Calculated properties

formula	symmetry	method	mixing enthalpy with respect to Pmmm Ti$_3$Co$_8$Al and Pmmm Nb$_3$Co$_8$Al [meV/atom]
Al2 Co16 Nb5 Ti1	No. 69	PBEsol	0.247
Al1 Co8 Nb1 Ti2	No. 69	r2SCAN	54.06